Calculated properties

r2SCAN gives Ca segregated at the Σ9 (114)[1-10] symmetric tilt grain boundary in bcc Mo (1 solute atom per 0.84 nm²) (remark: not checked against measurements) an energy change on moving the solute from a substitutional site in bulk Mo to its most stable site on either fracture surface of -4.49 eV.